Computed values

formula	space group	case	functional	remark	hole conductivity effective mass (directional harmonic mean) [m0]
wolframite-type MgWO4	P2/c	-1% uniaxial strain along [010]	TM	doubtful	3.583